{"formula": "olivine Mn2GeS4", "xc": "r2SCAN", "minimum germanium–sulfur bond distance d_min [Å]": 2.19, "minimum manganese–sulfur bond distance d_min [Å]": 2.51}